Simulation summary

chalcopyrite CuInTe₂, Ga(In) defect, substitution level 1/8
functional: PBEsol
ΔE_sub: 0.0 eV

Ga₂In₄Se₃Te₃ (P3m1), neutral v(Se) defect (site 1 of 3), 36-atom cell, chemical potentials of the pure elements
functional: rVV10
formation energy: 2.3 eV

CaH₆LuNa (P6̄), neutral Oᵢ defect, 54-atom cell, chemical potentials of the pure elements
functional: MACE-MPA-0 (machine-learned potential)
formation energy: -3.8 eV

Al₄Cu₂NbW₂ (C2/m)
functional: SevenNet-l3i5 (machine-learned potential)
θ_D from elastic constants: 342.5 K

AlAsInSb (R3m), Te(Sb) defect (next to 1 Al and 3 In), substitution level 1/8
functional: HSE06
remark: doubtful: it includes the strain energy of another functional's geometry
ΔE_sub: 0.3 eV

SnTa, (001)-cut slab, approx. thickness 11 Å, Ga instead of the outermost Sn
functional: HSE06
density of states within about 0.2 eV of the Fermi energy: 0.394 states/eV per atom

chalcopyrite P₂SnZn (I4̄2d), Ta(Zn) defect, substitution level 1/8
functional: PBEsol
ΔE_sub: 1.9 eV

(001) Bi₂Pd₅Sr surface (Immm), thickness t = 17.2 Å
functional: r2SCAN
surface energy σ: 1.0 J/m2

CdGeSe₄Tl₂ (I4̄2m)
functional: MACE-MPA-0 (machine-learned potential)
ΔE_f: -0.4 eV per atom

NbO (Pm3̄m), P(O) defect, 4.17% P doping
functional: r2SCAN
density of states within about 0.4 eV of the Fermi energy: 0.356 states/eV per atom

Mg2ScSn3 (Cmmm), (010) surface, 14.3 Å film
functional: PBEsol
density of states within about 0.2 eV of the Fermi energy: 0.465 states/eV per atom

Ni3Co2Pt (Pm)
functional: r2SCAN
mean nearest-neighbour (NN) distance of platinum for a coordination number of 12: 2.579 Å
mean nearest-neighbour (NN) distance of cobalt for a coordination number of 12: 2.533 Å

(110) Ba₂O₇Ta₂ surface (C2/m), thickness t = 18.6 Å
functional: LDA
remark: doubtful: it includes the strain energy of another functional's geometry
surface energy σ: 0.6 J/m2

PtTa₅ (C2/m)
functional: MACE-MPA-0 (machine-learned potential)
ΔE_f: -0.2 eV per atom

Cd₂Hg₂SSe₃ (R3m), neutral Se(S) defect, 32 atoms/cell
functional: revTPSS
calculated E_gap (HOMO-LUMO): 0.000 eV

(112̄0) CrMoN₄Ta₂ surface (P6̄m2), thickness t = 5.7 Å
functional: PET-OMat-S (machine-learned potential)
surface energy σ: 1.8 J/m2

(101̄0) Cl₂INa surface (P6₃/mmc), thickness t = 15.2 Å
functional: HSEsol
conduction band minimum below the vacuum level: 4.4 eV

ZnSnSb2 (I-42d), In substituting for Sn, 1 in 8
functional: r2SCAN
lattice constant a: 6.294 Å
unit-cell edge length c: 12.71 Å
avg. dopant–NN distance (4 neighbors): 2.819 Å
per-atom volume change ΔV/V_0: -0.334 %

CoNbTe₂ (Cmce), 2D slab, 1-layer
functional: r2SCAN+D3(BJ)
density of states within about 0.2 eV of the Fermi energy: 0.686 states/eV per atom

I₂La₂Pb (P3̄m1), 2D slab, 2L
functional: r2SCAN+D3(BJ)
conduction band minimum below the vacuum level: 4.0 eV

Lu2Ni2In, (100) film, about 7 Å thick, with Sc for the outermost Lu
functional: BEEF-vdW
density of states within about 0.2 eV of the Fermi energy: 0.803 states/eV per atom

MgO₇Zn₆ (R3m), neutral Hᵢ defect, 42-atom cell, chemical potentials of the pure elements
functional: BLYP
remark: doubtful: it includes the strain energy of another functional's geometry
formation energy: 2.0 eV

AuCuIn₂Sn₄ (P3m1), neutral Cu(Sn) defect (next to 3 Au and 3 In), 32-atom cell, chemical potentials of the pure elements
functional: r2SCAN
formation energy: 0.5 eV

Co₇Ge₆Hf₄ (Im3̄m), Nb(Hf) defect, substitution level 1/8
functional: HISS
remark: doubtful: the cells may be in different spin or electronic states, so their differences needn't come from the stated change
density of states within about 0.4 eV of the Fermi energy: 0.236 states/eV per atom